First-principles data

With vdW-DF3-opt1, we obtain for a neutral Mo-on-Nb antisite (next to 4 Mo and 4 W) in Nb3W2Mo (P4mm) (24-atom cell, from the pure elements) a defect formation energy of 0.05 eV.

Calculations on Cu<sub>4</sub>NaK<sub>3</sub>S<sub>4</sub> (C2/m) with GGA-PBEsol yield a hole mass (harmonic mean over directions) of 0.210 m_e and an energy of mixing from KCuS and NaCuS in the P63/mmc structure of 9.455 meV/atom.

Calculations on BiCu<sub>6</sub>AsS<sub>8</sub> (F-43m) with r2SCAN meta-GGA yield a volume of 19.3 Å³ per atom.

Calculations on Ca<sub>5</sub>H<sub>5</sub>BrCl<sub>9</sub> (P1) (dopants on mutually distant sites) with HISS+SOC (remark: doubtful: it includes the strain energy of another functional's geometry) yield an interaction energy of the pair (negative for attraction) of 0.000 eV.

Calculations on a neutral Si-on-Zn antisite defect in Zn<sub>2</sub>Si<sub>3</sub>O<sub>8</sub> (C2/m) (26-atom simulation cell, with respect to the elemental phases) with HSE06 hybrid DFT (remark: doubtful: it includes the strain energy of another functional's geometry) yield a defect formation energy of 1.52 eV.

With PBEsol+D3(BJ), we obtain for a (11-20) slab of strontium nitride hydride (R-3m) (film 13.2 angstroms in thickness) (remark: doubtful: it includes the strain energy of another functional's geometry) a surface energy of 1.20 J/m².

Calculations on a (100) slab of lanthanum platinum borocarbide (I4/mmm) (film 5.8 angstroms in thickness) with PET-MAD-S 1.6 (machine-learned potential) yield a surface energy of 1.81 J/m².

Calculations on a (001) slab of Zr<sub>8</sub>Si (I4/mmm) (film 4.2 angstroms in thickness) with r2SCAN meta-GGA yield a mean distance to the nearest neighbour of 2.853 Å, a distance between the film's outermost nuclei of 2.096 Å and a shortest distance between two atoms of 2.762 Å.

With r2SCAN+rVV10, we obtain for a neutral vacancy on the Pb sublattice (4-fold site) in Pb<sub>4</sub>F<sub>7</sub>I (Cmcm) (24-atom host supercell) (remark: doubtful: the moment doesn't fit the electron count, so bands are partly filled on this k-mesh) a theoretical widest gap near the Fermi level of 3.865 eV and a theoretical gap between filled and empty levels of 0.000 eV.

With r2SCAN meta-GGA, we obtain for Ni<sub>5</sub>PtMn<sub>2</sub> (Pbam) a lattice constant a of 5.130 Å, a lattice constant b of 10.26 Å and a lattice constant c of 3.617 Å.

Calculations on a (110) slab of CrTa<sub>3</sub> (P4/mmm) (film 6.7 angstroms in thickness) with DFT-LDA yield a density of states within about 0.2 eV of the Fermi level of 1.333 states/eV per atom.

With HSE06 hybrid DFT, we obtain for a neutral vacancy on the Tl sublattice in BiTlLiCs (R3m) (32-atom host supercell) a theoretical widest gap near the Fermi level of 0.789 eV and a theoretical gap between filled and empty levels of 0.000 eV.

With PBEsol+D3(BJ), we obtain for a (100) slab of Ga<sub>2</sub>ZnAuBa (I-4m2) (film 4.6 angstroms in thickness) a theoretical band gap of 0.00 eV.

Calculations on a Se-for-S substitution (site 1 of 2) in Zr<sub>3</sub>S<sub>2</sub>Te<sub>4</sub> (P3m1) (12.5% Se-doped) with DFT-LDA (remark: doubtful) yield a density of states within about 0.4 eV of the Fermi level of 0.307 states/eV per atom.

With CAM-B3LYP, we obtain for a P-for-Se substitution (6-fold site) in AuYSrSe<sub>3</sub> (Cmcm) (substituted fraction x = 1/18) a largest spin moment on one atom of 0.311 μB.

With GGA-PBEsol, we obtain for a (100) film of Li5CuO4 (about 10 Å thick (on the ordered crystal's own axes), with K for the outermost Li) an ionization potential of 1.32 eV.

With LDA (VWN), we obtain for Ni<sub>2</sub>CoCr (P4/mmm) a density of states within about 0.4 eV of the Fermi level of 1.298 states/eV per atom, a spin polarisation near the Fermi level of 54.30 % and a largest spin moment on one atom of 1.525 μB.

Calculations on a (110) slab of Nb<sub>2</sub>Hf<sub>2</sub>CN<sub>3</sub> (P2/m) (film 13.3 angstroms in thickness) with HISS (remark: doubtful: it includes the strain energy of another functional's geometry) yield a surface energy of 2.16 J/m².

Calculations on the (100) surface of Y2Cu2Ga (Immm) (8.2 Å film) with BEEF-vdW yield a work function of 3.70 eV.

With WC, we obtain for a (110) slab of Mo<sub>3</sub>W<sub>5</sub> (P4/mmm) (film 8.9 angstroms in thickness) (remark: doubtful) a density of states within about 0.2 eV of the Fermi level of 0.836 states/eV per atom.

With r2SCAN meta-GGA, we obtain for Sn<sub>2</sub>Ca<sub>2</sub>SrBa (Pmn2<sub>1</sub>) a volume of 36.6 Å³ per atom.

Calculations on Zn<sub>4</sub>Pd<sub>3</sub>Mg<sub>2</sub> (C2/m) with HSE06 hybrid DFT (remark: doubtful: it includes the strain energy of another functional's geometry) yield an energy of formation of -0.57 eV per atom.

Calculations on a neutral Kr interstitial in Sr2Rh4CuSb3 (P-4m2) (30-atom cell, from the pure elements) with r2SCAN meta-GGA yield a defect formation energy of 5.50 eV.

Calculations on a (11-20) slab of GaRhLa (P6<sub>3</sub>/mmc) (film 4.4 angstroms in thickness) with r2SCAN meta-GGA yield a mean distance to the nearest neighbour of 2.589 Å, a distance between the film's outermost nuclei of 3.106 Å and a shortest distance between two atoms of 2.452 Å.

Calculations on a neutral Na vacancy in NaH3O2 (Pbca) (48-atom cell) with HSE06+D3(BJ) yield a theoretical widest gap near the Fermi level of 5.197 eV, a theoretical gap between filled and empty levels of 0.171 eV and a net spin moment of the cell of 1 μB.

Calculations on a N-for-O substitution (next to 2 Pt) in PtCa<sub>2</sub>O<sub>4</sub> (Pbam) (substituted fraction x = 1/16) with HSE06 hybrid DFT yield a substitution energy of 3.55 eV.

Calculations on Al<sub>3</sub>Ni<sub>2</sub>CoRu<sub>2</sub> (R3m) with BLYP yield a net moment of 0.31 μB per atom.

Calculations on a (100) slab of Ni<sub>4</sub>Co<sub>3</sub>Mo (I4/mmm) (film 6.9 angstroms in thickness) with EAM (force field) yield a surface energy of 1.94 J/m².

Calculations on a Sc-for-vanadium substitution in scheelite-type yttrium orthovanadate (substituted fraction x = 1/4) with r2SCAN meta-GGA yield a lattice constant c of 11.18 Å, a mean distance from the doped site to its 4 nearest neighbours of 2.005 Å and a change in volume per atom of 3.433 %.

Calculations on a (110) slab of Au<sub>2</sub>InSb (P4/mmm) (film 8.4 angstroms in thickness) with r2SCAN meta-GGA yield a mean distance to the nearest neighbour of 2.798 Å, a distance between the film's outermost nuclei of 5.818 Å and a shortest distance between two atoms of 2.720 Å.

Calculations on a (11-20) slab of PdLiRbF<sub>6</sub> (P312) (film 7.9 angstroms in thickness) with GGA-PBEsol yield an electron affinity of 7.37 eV.

With r2SCAN+D3(BJ), we obtain for a neutral Sn vacancy (site 2 of 2) in MgZnSn3O8 (Cm) (26-atom cell) a net spin moment of the cell of 4 μB and a largest spin moment on one atom of 0.824 μB.